{"compound": "chalcopyrite zinc tin nitride", "system": "T/K = 300", "method": "DFT (r2SCAN)", "lattice thermal conductivity within one 100 nm grain (a) [W/(m K)]": 19, "lattice thermal conductivity within one 100 nm grain (b) [W/(m K)]": 19, "lattice thermal conductivity within one 100 nm grain (c) [W/(m K)]": 19}
{"compound": "trigonal LaO6RhTe", "space_group": "P-31c", "system": "T/K = 300", "method": "DFT (r2SCAN)", "lattice thermal conductivity within one 100 nm grain (a) [W/(m K)]": 6.5, "lattice thermal conductivity within one 100 nm grain (b) [W/(m K)]": 6.5, "lattice thermal conductivity within one 100 nm grain (c) [W/(m K)]": 4.3}
{"compound": "YBi2O4Br", "space_group": "P4/mmm", "system": "at 600 K", "method": "DFT (r2SCAN)", "lattice thermal conductivity within one 100 nm grain (a) [W/(m K)]": 4.0, "lattice thermal conductivity within one 100 nm grain (b) [W/(m K)]": 4.0, "lattice thermal conductivity within one 100 nm grain (c) [W/(m K)]": 0.63}
{"compound": "tetragonal Cd2P4SiSn", "space_group": "I-4", "system": "T/K = 300", "method": "DFT (r2SCAN)", "lattice thermal conductivity within one 100 nm grain (a) [W/(m K)]": 3.7, "lattice thermal conductivity within one 100 nm grain (b) [W/(m K)]": 3.7, "lattice thermal conductivity within one 100 nm grain (c) [W/(m K)]": 3.1}